Computed values

[DFT-r2SCAN] polar orthorhombic (Pca21) ZrO2 with Ca on 3.12% of the cation sites and compensating vacancies on 1.56% of the O sites, (001) film at -1% biaxial strain, one quasi-random Zr31CaO63 cell, uniform polarization reversal with oxygen crossing the cation planes, through Pbcm (remark: the same calculation in r2SCAN+rVV10 missed its lab check; real films switch at far lower fields): ideal coercive field from the steepest point of the switching energy profile, forward = 15.7 MV/cm, intrinsic switching field from the maximum slope of the energy path, backward = 15.6 MV/cm
[r2SCAN+rVV10] polar orthorhombic HfO2 (space group Pca2_1) with 12.5% of the cations replaced by In and 12.5% by Nb, unstressed, a single quasi-random Hf24In4Nb4O64 supercell, uniform P reversal in which polar and spacer layers trade places: VTS per cation = 34.94 Å3, computed band gap Eg (at the transition state) = 3.85 eV